DFT results

- Ta6Zn7 (space group R-3m), (10-11) surface, 12.8 Å film: HISS near-Fermi-level density of states (DOS, window half-width ≈ 0.2 eV) 0.448 states/eV per atom
- CaAuAgIn (space group F-43m): LDA near-Fermi-level density of states (DOS, window half-width ≈ 0.2 eV) 0.400 states/eV per atom, mean Fermi velocity ⟨v_F⟩ 8.731 10⁵ m/s
- MgPd₈ intermetallic (space group I4/mmm), (100) facet, 8.2 Å thick: LDA near-Fermi-level density of states (DOS, window half-width ≈ 0.2 eV) 1.544 states/eV per atom
- PtCuAl intermetallic (space group P3̄m1), (112̄0) facet, 4.2 Å thick: HSE06 (remark: doubtful) near-Fermi-level density of states (DOS, window half-width ≈ 0.2 eV) 0.343 states/eV per atom
- Sc₃NiAu₂ intermetallic (space group P3̄m1), (101̄0) facet, 8.0 Å thick: mTASK near-Fermi-level density of states (DOS, window half-width ≈ 0.2 eV) 0.559 states/eV per atom
- Zr₃Mn₂Au intermetallic (space group P4/mmm), (110) facet, 4.5 Å thick: r2SCAN (remark: doubtful) near-Fermi-level density of states (DOS, window half-width ≈ 0.2 eV) 0.846 states/eV per atom
- Zn₂In₃ intermetallic (space group P4/mbm), (100) facet, 10.8 Å thick: r2SCAN+SOC (remark: doubtful) near-Fermi-level density of states (DOS, window half-width ≈ 0.2 eV) 0.448 states/eV per atom
- Sc3Co2Pd (space group P4/mmm), (110) surface, 6.7 Å film: LDA (remark: doubtful) near-Fermi-level density of states (DOS, window half-width ≈ 0.2 eV) 0.861 states/eV per atom
- CaMgAu2, (10-10) film, about 9 Å thick (on the ordered crystal's own axes), with Cu for the outermost Au: r2SCAN near-Fermi-level density of states (DOS, window half-width ≈ 0.2 eV) 0.409 states/eV per atom
- Sc₆Ru₅Co intermetallic (space group Immm), (001) facet, 20.0 Å thick: HSE06 near-Fermi-level density of states (DOS, window half-width ≈ 0.2 eV) 0.494 states/eV per atom
- ScAuCuGa (space group F-43m), (110) surface, 8.9 Å film: r2SCAN near-Fermi-level density of states (DOS, window half-width ≈ 0.2 eV) 0.419 states/eV per atom
- tantalum tungsten molybdenum carbide (TaWMo₂C₄) (space group P3m1), (112̄0) facet, 7.3 Å thick: r2SCAN+SOC near-Fermi-level density of states (DOS, window half-width ≈ 0.2 eV) 0.510 states/eV per atom
- SrPtAuSn₂ intermetallic, slab cut parallel to the (100) plane, around 9 Å in thickness, indices relative to the ordered structure's axes, outermost Sn exchanged for Pb: mBEEF (remark: doubtful) near-Fermi-level density of states (DOS, window half-width ≈ 0.2 eV) 0.468 states/eV per atom
- LaAu₂GaSn intermetallic (space group P4/nmm), (100) facet, 4.5 Å thick: LDA near-Fermi-level density of states (DOS, window half-width ≈ 0.2 eV) 0.713 states/eV per atom
- NbW₄ intermetallic (space group C2/m), (110) facet, 4.2 Å thick: optB88-vdW near-Fermi-level density of states (DOS, window half-width ≈ 0.2 eV) 0.974 states/eV per atom
- Pd8As2P (space group C2/m), (100) surface, 13.5 Å film: PBEsol near-Fermi-level density of states (DOS, window half-width ≈ 0.2 eV) 0.474 states/eV per atom
- calcium nickel antimonide (Ca₆NiSb₂) (space group P6̄2m), (101̄0) facet, 14.2 Å thick: LDA near-Fermi-level density of states (DOS, window half-width ≈ 0.2 eV) 0.588 states/eV per atom
- Sc₆GeTe₅ (010) surface (space group C2/m), 18.3 Å thick: HSEsol near-Fermi-level density of states (DOS, window half-width ≈ 0.2 eV) 0.493 states/eV per atom
- Sr₃MgIn₂ intermetallic (space group P4/mmm): PBEsol (remark: doubtful) near-Fermi-level density of states (DOS, window half-width ≈ 0.2 eV) 0.725 states/eV per atom
- manganese titanium selenide (Mn₂TiSe₄) (space group Cm): PBEsol near-Fermi-level density of states (DOS, window half-width ≈ 0.2 eV) 0.549 states/eV per atom, electron spin polarization in an energy window around E_F -17.72 %, largest single-site spin moment (m_max) 3.588 Bohr magnetons
- FeRh₂In intermetallic (space group Fm3̄m), (110) facet, 6.5 Å thick: r2SCAN near-Fermi-level density of states (DOS, window half-width ≈ 0.2 eV) 0.567 states/eV per atom, electron spin polarization in an energy window around E_F -50.36 %, largest single-site spin moment (m_max) 3.521 Bohr magnetons
- Np₂NSb (112̄0) surface (space group R3̄m), 6.7 Å thick: PBEsol near-Fermi-level density of states (DOS, window half-width ≈ 0.2 eV) 3.039 states/eV per atom, electron spin polarization in an energy window around E_F 77.06 %
- hafnium zirconium carbide (Hf₃ZrC₄) (space group P4/mmm): r2SCAN-L near-Fermi-level density of states (DOS, window half-width ≈ 0.2 eV) 0.130 states/eV per atom
- Y₃ScIn₄ intermetallic, slab cut parallel to the (110) plane, ca. 10 Å thick: HSE06 near-Fermi-level density of states (DOS, window half-width ≈ 0.2 eV) 0.560 states/eV per atom
- niobium nickel phosphide (Nb₄NiP) (space group P4/mcc), (101) facet, 3.8 Å thick: r2SCAN near-Fermi-level density of states (DOS, window half-width ≈ 0.2 eV) 0.892 states/eV per atom
- Ti4Ir2Co (space group R-3m): BEEF-vdW near-Fermi-level density of states (DOS, window half-width ≈ 0.2 eV) 0.869 states/eV per atom, electron spin polarization in an energy window around E_F 30.27 %, largest single-site spin moment (m_max) 0.844 Bohr magnetons
- Ge₂SnTe₄ (110) surface (space group C2/m), 3.9 Å thick: PBEsol (remark: doubtful) near-Fermi-level density of states (DOS, window half-width ≈ 0.2 eV) 0.494 states/eV per atom
- LaPdZn2Si (space group Imm2), (100) surface, 8.5 Å film: rev-vdW-DF2 near-Fermi-level density of states (DOS, window half-width ≈ 0.2 eV) 0.506 states/eV per atom
- Pd6Ag5Bi (space group Cmmm), (010) surface, 18.7 Å film: r2SCAN+rVV10 near-Fermi-level density of states (DOS, window half-width ≈ 0.2 eV) 0.293 states/eV per atom
- iron arsenide (Fe₃As) (space group P6₃/mmc): r2SCAN near-Fermi-level density of states (DOS, window half-width ≈ 0.2 eV) 0.483 states/eV per atom, electron spin polarization in an energy window around E_F -32.34 %, largest single-site spin moment (m_max) 2.805 Bohr magnetons
- HfZrNb2N4 (space group P3m1), (11-20) surface, 7.6 Å film: PBEsol near-Fermi-level density of states (DOS, window half-width ≈ 0.2 eV) 0.694 states/eV per atom
- Ti₃Pt₂PdZn₂Al (010) surface (space group Amm2), 12.8 Å thick: LDA near-Fermi-level density of states (DOS, window half-width ≈ 0.2 eV) 0.883 states/eV per atom